Relaxed structures from a DFT study of amorphous Mo45Si30N25; melt-quenched

They can include metastable forms, forms that only their symmetry keeps from distorting, and reference structures, such as a clean host or a free molecule. Many lattices were held, and may come from another functional. Learned potentials proposed many of the starting structures, and made any amorphous part.

A cell of the glass (63 Mo, 35 N and 42 Si atoms), relaxed in PBEsol with its volume free:
140
Lattice="12.1469 0 0 0 12.1469 0 0 0 12.1469" pbc="T T T"
Si 8.958 2.41 0.109
Si 6.666 8.339 0.092
Si 4.868 6.619 0.155
N 1.686 11.669 0.227
Mo 7.021 5.231 0.382
N 12.019 1.257 0.484
Mo 0.208 3.373 0.473
Mo 5.03 0.662 0.81
N 8.843 6.358 0.846
N 9.084 10.155 0.818
N 10.356 3.153 0.926
Mo 3.018 2.813 1.113
Si 5.894 2.953 1.071
Si 11.953 5.749 1.054
Mo 1.947 9.869 1.107
Mo 4.586 9.377 1.318
Mo 7.057 10.454 1.335
N 12.074 9.324 1.485
Si 2.931 7.277 1.607
Mo 8.828 8.272 1.623
Mo 7.698 1.126 1.813
Si 9.677 11.49 1.771
Mo 1.257 0.668 1.955
Mo 4.647 5.075 1.986
N 3.325 1.087 2.073
Mo 10.887 1.531 2.143
N 5.303 11.251 2.128
N 6.646 5.561 2.394
Mo 6.311 7.565 2.428
Mo 1.729 5.247 2.556
Mo 8.811 5.473 2.586
Mo 10.932 4.091 2.741
N 3.311 3.81 2.823
Mo 0.9 8.118 2.871
N 8.02 11.484 2.876
Si 0.936 2.869 3.032
N 1.48 11.162 3.047
N 9.863 9.313 3.061
Mo 3.533 11.516 3.076
Mo 11.594 10.568 3.18
Mo 4.599 2.138 3.387
Si 8.887 2.678 3.428
Mo 6.742 3.784 3.359
Si 11.607 6.283 3.464
Mo 3.299 8.72 3.667
Si 5.569 9.653 3.716
Si 4.482 6.648 4.045
Mo 8.054 9.612 3.959
Mo 6.334 11.911 4.011
Mo 9.313 0.248 4.23
Si 8.25 6.962 4.456
Mo 10.475 8.23 4.588
Si 11.14 1.873 4.652
Mo 3.661 4.492 4.711
Si 2.138 6.705 4.885
N 11.011 11.361 4.928
Mo 0.905 12.032 4.913
N 5.731 1.252 5.145
Si 2.11 2.16 5.063
Mo 0.843 4.466 5.146
Si 6.16 5.441 5.247
Mo 10.182 5.471 5.286
Mo 0.864 8.959 5.311
Mo 6.145 7.951 5.402
Si 2.895 10.543 5.373
Si 8.056 4.02 5.465
N 11.196 3.41 5.554
Mo 3.905 0.626 5.723
Mo 5.583 3.031 5.985
Si 8.068 11.1 5.957
Si 0.014 6.746 6.112
Si 5.287 10.374 6.098
Si 8.58 1.416 6.394
Si 8.469 8.671 6.365
Mo 3.536 8.367 6.49
Mo 10.676 0.077 6.687
N 4.194 4.425 6.732
Si 10.917 9.566 6.77
Mo 0.231 2.293 6.916
Mo 6.343 0.306 7.129
Mo 9.983 3.863 7.187
Mo 7.709 6.149 7.222
Mo 2.854 3.075 7.257
Mo 2.872 5.904 7.34
N 0.622 11.916 7.339
Si 1.617 10.368 7.407
Si 5.296 6.83 7.602
Mo 7.379 3.195 7.761
Mo 0.546 4.936 7.887
Mo 10.315 6.74 7.942
Mo 6.251 9.083 8.045
Si 4.064 1.107 8.109
Mo 0.654 8.128 8.099
Mo 8.946 10.558 8.208
Mo 3.975 10.816 8.342
N 11.235 1.411 8.482
N 1.299 3.153 8.492
Mo 5.299 4.476 8.514
N 10.77 4.99 8.744
Si 8.446 8.103 8.899
Mo 3.529 8.25 8.92
Si 0.217 0.209 8.971
N 9.162 3.094 8.975
N 4.167 2.644 9.079
Mo 8.082 1.214 9.163
Si 10.774 9.037 9.207
Si 6.834 11.107 9.337
Mo 8.714 5.028 9.543
Si 10.523 2.356 9.739
Si 1.659 6.411 9.752
Si 1.646 9.716 9.812
Si 3.955 5.822 10.043
Mo 5.463 0.879 10.109
N 1.37 0.964 10.12
Si 1.227 2.713 10.126
Mo 6.115 7.24 10.058
N 11.558 11.536 10.333
Si 9.788 11.706 10.346
Si 6.776 3.138 10.351
Mo 11.636 5.432 10.533
N 11.751 3.279 10.575
Mo 3.141 11.746 10.746
N 9.621 1.336 10.847
N 7.652 6.152 10.783
Mo 5.312 9.967 10.823
N 10.441 8.976 10.955
Mo 4.361 3.33 11.069
Mo 8.411 9.778 11.104
Mo 9.492 7.048 11.154
Si 0.451 0.196 11.448
N 3.887 1.34 11.426
N 2.113 3.399 11.426
N 8.105 3.721 11.376
Mo 3.129 8.098 11.362
N 1.206 9.06 11.439
Si 7.266 0.014 11.657
N 3.548 10.068 11.833
Mo 2.404 5.348 11.999
Si 11.778 8.635 12.049
N 11.409 6.939 12.077

A cell of the glass (63 Mo, 35 N and 42 Si atoms), relaxed in PBEsol with its volume free:
140
Lattice="12.1698 0 0 0 12.1698 0 0 0 12.1698" pbc="T T T"
Si 5.802 4.475 0.041
Mo 6.424 1.555 0.075
Mo 0.582 3.526 0.068
Si 11.28 5.495 0.131
N 10.934 11.919 0.28
Si 2.906 10.331 0.411
Si 6.024 6.831 0.705
Mo 9.695 9.987 0.71
Si 0.151 10.7 0.68
Si 8.041 3.405 0.816
Si 3.636 7.012 0.888
N 3.323 1.722 1.044
N 11.97 6.921 1.009
Mo 7.077 11.398 1.024
Mo 9.498 1.133 1.241
N 1.961 4.449 1.266
Mo 4.973 9.225 1.313
Si 8.854 5.679 1.472
Mo 4.402 0.091 1.619
Mo 0.007 1.018 1.67
Si 10.926 3.224 1.774
N 6.193 1.052 2.095
Mo 1.589 6.369 2.091
Mo 7.573 8.086 2.061
N 8.894 11.437 2.065
N 9.617 8.642 2.238
Mo 11.786 8.636 2.249
Mo 3.821 4.587 2.263
Si 2.566 8.618 2.36
N 6.56 9.869 2.436
Si 2.376 1.449 2.46
Mo 6.55 5.099 2.524
Mo 11.148 5.768 2.684
Mo 2.054 10.986 2.73
Mo 1.042 3.613 2.874
Mo 8.871 3.479 3.124
Mo 4.694 7.062 3.17
Si 6.541 2.358 3.256
N 4.301 11.195 3.281
N 5.151 3.479 3.379
Mo 8.273 0.558 3.451
Si 11.788 11.206 3.505
Mo 9.646 10.14 3.568
Mo 9.662 7.343 3.832
Si 5.72 10.348 3.866
Mo 10.574 1.823 3.999
Si 0.982 7.657 4.135
N 0.237 4.886 4.205
Si 7.135 6.94 4.208
Mo 0.895 1.093 4.368
Mo 3.431 2.709 4.395
Mo 2.243 5.482 4.627
N 6.973 11.355 4.572
N 4.691 9.179 4.72
Mo 3.457 0.112 4.758
Si 2.85 9.525 4.757
Si 7.547 4.596 4.94
N 4.939 1.423 5.021
Si 10.384 4.239 4.985
Mo 5.013 4.767 5.023
N 4.089 6.615 5.079
N 11.71 12.023 5.244
N 9.082 0.966 5.339
Mo 11.388 9.044 5.262
Mo 0.684 3.399 5.624
Mo 6.77 0.913 5.678
Mo 11.776 6.202 5.714
N 9.608 10.312 5.66
N 10.185 7.522 5.835
Si 4.876 8.054 6.047
Si 10.136 11.928 5.996
Mo 1.238 11.01 6.125
Mo 8.774 2.813 6.264
Mo 7.545 10.348 6.288
Mo 8.987 6.029 6.438
Si 1.977 1.387 6.549
Si 7.223 7.808 6.525
Mo 1.637 8.083 6.485
Si 3.089 3.722 6.604
Si 6.372 3.49 6.841
Si 3.688 6.03 6.785
Mo 4.493 1.704 7.013
Mo 9.372 8.887 7.342
Si 3.572 11.543 7.255
N 0.237 6.853 7.476
Mo 10.805 3.949 7.595
Mo 1.489 5.31 7.633
N 10.396 0.046 7.735
Mo 6.071 5.838 7.723
Si 11.924 9.25 7.774
Si 6.001 11.633 7.858
Si 0.762 2.761 8.132
Si 11.993 11.544 8.146
Mo 7.389 1.544 8.227
N 9.978 5.689 8.243
Si 2.239 9.759 8.241
Mo 3.964 7.883 8.31
Si 9.961 1.714 8.394
Si 8.679 11.26 8.379
Si 8.361 4.148 8.542
Mo 6.656 9.238 8.563
Mo 2.063 0.5 8.849
Mo 8.134 6.763 8.948
N 4.726 4.931 9.045
N 9.784 7.972 9.1
Mo 3.177 3.379 9.159
Mo 1.009 7.649 9.238
Si 3.125 5.944 9.519
Si 10.897 6.658 9.454
Mo 4.313 10.479 9.451
Mo 6.093 3.604 9.619
Mo 4.756 0.98 9.707
N 5.165 8.533 9.839
N 0.178 11.819 9.799
N 6.687 1.641 10.097
N 10.399 1.601 10.127
Si 1.092 4.638 10.05
Mo 8.916 9.407 10.123
N 2.934 1.716 10.301
Si 10.765 3.718 10.284
Mo 5.584 6.408 10.38
Mo 7.179 11.695 10.395
Mo 1.453 10.308 10.612
Mo 8.518 2.311 10.751
N 10.394 5.579 10.795
Si 11.502 0.591 10.972
Mo 8.292 4.983 11.05
Mo 3.33 8.165 10.951
N 1.408 8.304 11.183
Mo 6.338 9.08 11.425
Si 4.969 11.392 11.63
Mo 4.024 2.761 11.739
Si 8.226 7.345 11.728
N 9.717 8.275 11.745
Mo 11.695 8.575 11.652
N 7.965 10.273 11.697
Mo 2.309 0.517 11.804
N 8.24 0.581 11.833
N 0.54 1.562 11.79
Mo 3.03 4.95 11.804

A cell of the glass (63 Mo, 35 N and 42 Si atoms), relaxed in PBEsol with its volume free:
140
Lattice="12.2507 0 0 0 12.2507 0 0 0 12.2507" pbc="T T T"
Mo 2.683 4.826 0.013
Mo 5.34 5.833 0.109
Mo 11.95 1.31 0.349
Mo 2.503 2.176 0.28
Mo 6.031 8.86 0.346
Si 0.076 7.797 0.612
N 3.944 9.869 0.695
N 10.45 10.647 0.655
Si 12.212 10.731 0.676
Si 7.125 11.703 0.7
Mo 3.56 7.78 0.833
Mo 8.781 1.811 0.916
Mo 8.929 9.3 1.127
Mo 2.847 11.617 1.121
N 9.94 5.893 1.191
N 0.81 12.052 1.29
N 6.604 4.774 1.39
Mo 7.947 6.309 1.404
N 0.677 9.309 1.358
Mo 0.216 3.84 1.483
N 7.059 10.168 1.491
Mo 4.898 3.565 1.647
N 7.816 0.334 2.064
Si 5.638 7.242 2.139
Si 3.943 1.374 2.178
Si 10.814 2.131 2.297
Mo 9.824 11.943 2.287
Si 2.464 3.689 2.397
Mo 0.963 6.175 2.427
Mo 1.154 1.395 2.573
Mo 9.963 4.483 2.609
Mo 10.236 7.439 2.591
Mo 3.636 5.862 2.692
N 2.531 7.738 2.783
Si 1.59 9.2 2.861
Mo 6.37 1.363 3.029
N 2.499 10.689 2.983
Mo 7.212 4.179 3.244
N 11.984 4.758 3.245
Mo 7.058 8.909 3.185
N 5.076 4.532 3.545
N 5.288 9.886 3.548
N 2.854 0.959 3.617
Si 9.484 9.724 3.564
Mo 4.266 11.672 3.716
Mo 8.914 2.047 3.887
Si 8.381 6.498 3.93
N 11.899 7.193 3.915
Mo 4.182 8.339 3.977
Si 11.355 0.491 4.068
Si 1.284 11.432 4.13
N 0.6 9.766 4.208
Mo 8.075 11.723 4.322
Mo 12.114 2.975 4.407
N 6.942 2.553 4.467
Mo 5.691 6.267 4.454
N 6.137 12.134 4.483
Si 11.309 5.695 4.623
Si 2.266 1.993 4.964
Si 9.405 4.119 5.024
Mo 11.306 8.822 5.012
Mo 5.435 3.66 5.408
N 3.837 2.499 5.524
N 8.659 0.937 5.603
Si 7.07 8.082 5.619
Mo 5.62 10.265 5.563
Mo 5.125 0.883 6.007
Mo 8.691 9.933 5.974
Si 2.962 11.565 5.967
Mo 10.526 1.643 6.12
Mo 7.738 5.599 6.145
N 4.603 5.485 6.161
Si 3.412 8.962 6.204
Mo 0.806 0.583 6.36
Mo 7.682 2.631 6.392
Si 10.922 11.244 6.407
Mo 0.994 9.873 6.479
N 12.131 8.107 6.666
Si 0.868 3.248 6.752
Mo 10.941 4.589 6.827
N 1.936 6.35 6.812
Mo 5.237 7.256 7.021
Si 9.004 7.521 7.029
N 6.925 10.58 7.145
N 4.348 11.543 7.059
Si 3.158 5.238 7.171
Si 0.279 6.46 7.156
Mo 7.955 0.071 7.263
Mo 3.279 2.765 7.569
Mo 5.903 4.499 7.779
Mo 10.766 9.104 7.8
Si 5.852 1.931 8.147
Si 8.597 4.54 8.076
Si 9.759 2.459 8.221
Mo 2.707 7.777 8.264
Mo 5.122 9.923 8.274
Si 1.512 11.55 8.4
N 6.203 8.362 8.715
Mo 8.065 9.862 8.692
Mo 4.036 0.224 8.914
Si 1.359 1.791 8.851
Mo 7.244 6.711 8.88
Si 10.431 11.36 8.854
Si 11.745 3.916 8.979
N 0.868 7.396 9.018
N 8.749 11.858 9.012
Si 9.482 7.804 9.477
Mo 0.66 9.427 9.455
Si 3.021 9.952 9.493
N 5.673 11.415 9.497
Mo 7.668 2.756 9.598
Mo 3.94 5.44 9.631
Mo 11.571 6.299 9.627
Mo 7.175 0.226 10.081
Mo 4.754 7.881 10.142
Si 3.13 3.173 10.17
Si 6.244 4.727 10.238
Si 9.149 5.483 10.16
Mo 12.123 0.046 10.267
Si 10.487 2.128 10.458
N 3.959 1.71 10.824
Mo 1.8 7.218 10.842
Mo 0.555 3.068 10.946
Mo 10.518 9.647 10.875
Si 2.693 0.19 10.954
Si 7.918 9.396 11.051
N 0.247 10.418 11.207
Mo 4.649 10.716 11.18
N 9.003 2.757 11.311
Si 7.309 6.997 11.326
N 3.602 6.487 11.412
Mo 2.174 9.554 11.826
Si 10.071 12.052 11.772
N 8.349 12.243 11.779
Si 5.378 1.833 11.935
Si 0.248 5.529 11.878
Mo 10.069 7.168 11.922
N 5.797 0.118 12.022
Mo 10.2 4.307 12.054
Mo 7.276 3.544 12.246
